At the RPBE ΔSCF on r²SCAN+rVV10 geometries level, a surface Ru atom (bonded to 9 Ru, and to C and Ru of the adsorbate; 0.1 Å above the adsorbate-free surface's top heavy atom) beside intact adsorbed RuCp2 on bare Ru(0001) slab (adsorption density 0.99 nm⁻²) (remark: its lab check passed, but had no case like this; partly dissociated, with a bond stretched by over 18%) shows a core-level Ru 3d5/2 binding energy (from the Fermi level, calibrated to one measured line) of 279.86 eV and a core-level Ru 3d5/2 binding-energy shift (relative to the substrate's own line) of -0.14 eV. At the PBEsol ΔSCF on r²SCAN+rVV10 geometries level, a Ru atom (bonded to 6 C, and to 4 Mo of the surface) of intact adsorbed RuCp2 on bare Mo(110) slab (adsorption density 0.89 nm⁻²) (remark: its lab check passed, but had no case like this; partly dissociated, with a bond stretched by over 18%; its calibration, in a metal, may not carry over; less sure for a transition metal in a compound) shows a core-level Ru 3d5/2 binding energy (from the Fermi level, calibrated to one measured line) of 279.75 eV.